DFT results

As6Cd2La3 (space group C2/m), r2SCAN structure, axes b < c < a by PBEsol + Boltzmann transport with a constant relaxation time (remark: the same calculation in r2SCAN missed its lab check on Hall coefficients for a constant mean free path; the mean Hall coefficient's sign depends on the scattering that is assumed; so anisotropic that a polycrystal's value can lie far from the mean; numerically unsure, as it hardly conducts in one direction) → ordinary weak-field Hall coefficient at 295 K (negative if electron-like) (averaged over directions) -1.55 ×10⁻¹⁰ m³/C
Ge2PtY (space group Immm), r2SCAN structure, axes a < b < c by LAK + Boltzmann transport with a constant relaxation time (remark: the same calculation in r2SCAN missed its lab check on Hall coefficients for a constant mean free path; so anisotropic that a polycrystal's value can lie far from the mean) → ordinary weak-field Hall coefficient at 295 K (negative if electron-like) (field along a) 12.2 ×10⁻¹⁰ m³/C, ordinary weak-field Hall coefficient at 295 K (negative if electron-like) (field along b) 3.86 ×10⁻¹⁰ m³/C, ordinary weak-field Hall coefficient at 295 K (negative if electron-like) (field along c) 7.66 ×10⁻¹⁰ m³/C, ordinary weak-field Hall coefficient at 295 K (negative if electron-like) (averaged over directions) 7.90 ×10⁻¹⁰ m³/C
CaCuSn (space group Imm2), r2SCAN structure, axes a < c < b by PBEsol + Boltzmann transport with a constant relaxation time (remark: the same calculation in r2SCAN missed its lab check on Hall coefficients for a constant mean free path; so anisotropic that a polycrystal's value can lie far from the mean) → ordinary weak-field Hall coefficient at 295 K (negative if electron-like) (field along a) 3.67 ×10⁻¹⁰ m³/C, ordinary weak-field Hall coefficient at 295 K (negative if electron-like) (field along b) 13.4 ×10⁻¹⁰ m³/C, ordinary weak-field Hall coefficient at 295 K (negative if electron-like) (field along c) 5.92 ×10⁻¹⁰ m³/C, ordinary weak-field Hall coefficient at 295 K (negative if electron-like) (averaged over directions) 7.67 ×10⁻¹⁰ m³/C